DFT results

At the DFT-HSE06 level, orthorhombic TcI<sub>2</sub>Cl<sub>2</sub> (Immm) shows a calculated bandgap energy of 1.7 eV.